clean Mo(110), surface Mo atom (bonded to 10 Mo, and to 2 C of the adsorbate; level with the adsorbate-free surface's top heavy atom) beside intact adsorbed (2,4-dimethylpentadienyl)(ethylcyclopentadienyl)ruthenium, adsorbate coverage of 0.89 per nm² / RPBE ΔSCF on r²SCAN+rVV10 geometries (remark: its lab check passed, but had no case like this; partly dissociated, with a bond stretched by over 18%) / Mo 3d5/2 core-level binding energy relative to EF (calibrated against one experimental peak) 227.61 eV / EB(Mo 3d5/2) − EB(substrate Mo 3d5/2) -0.28 eV